Calculated properties

| Crystal | System | Method | Remark | Result |
|---|---|---|---|---|
| Me2AlCl on bare GaAs(110) | adsorbed as the whole molecule, 0.74 per square nanometre | rev-vdW-DF2//r²SCAN+rVV10 | the same calculation in r2SCAN+rVV10 missed its lab check; counts from the monomer, though the vapour can be largely dimers | E$_{slab}$+ads − E$_{slab}$ − E$_{ads}$,free -1.35 eV |
| low-density non-crystalline InGaZnO$_{4}$ (mass density 5.53 g/cm³) | Zn atom (bonded to 4 O; to 5 O without the defect; 3.78 Å from the defect) at interstitial H (charge -1; as a hydroxyl; nearest metals Zn at 2.3 Å, In at 2.6 Å, Zn at 2.9 Å, In at 2.9 Å and Ga at 2.9 Å) | LAK on r²SCAN geometries | such values missed their lab check; a learned potential made the glass; metals trap two of the electrons, and in HSE06 such forms are almost never as stable as charge +1 | ⁶⁷Zn quadrupolar coupling constant C_Q 28.4 MHz |